* CoPdO3 (space group R3), R3 order with 62% unlike pairs: MACE-MPA-0 (machine-learned potential) speed of sound (shear waves, polycrystal) 2.703 km s⁻¹, Debye temperature from elastic constants 409.3 K
* monoclinic Sr₅N₂Se₂ (space group #12), -1.5% biaxial strain in the (001) plane: MACE-MPA-0 (machine-learned potential) average volume per atom 26.7 A^3/atom
* hexagonal AlCr₂TaC₂ (space group #194): PET-OMat-S (machine-learned potential) shear modulus (VRH average) 101.6 GPa, E_Hill 251.8 GPa, second-order elastic constant C11 308.2 GPa, second-order elastic constant C12 80.01 GPa, second-order elastic constant C13 107.1 GPa, second-order elastic constant C33 244.0 GPa
* LiAg2NbSe4 (space group P-42m): GGA-PBEsol static dielectric constant 5.6
* monoclinic W₅Ta₂ (space group #12): GGA-PBEsol formation energy per atom -0.09 eV per atom
* tetragonal Pd₃Ni (space group #129): WC density of states within about 0.2 eV of the Fermi energy 1.850 states/eV per atom, spin polarization near the Fermi level -24.76 %, maximum local spin moment 0.749 Bohr magnetons
* Mn2Cu3Al (space group P4mm): PET-OMat-S (machine-learned potential) lowest zone-center optical phonon frequency (negative if imaginary) 111.9 cm⁻¹
* MnCo15 (space group Pm-3m): vdW-DF2 formation energy per atom 0.07 eV per atom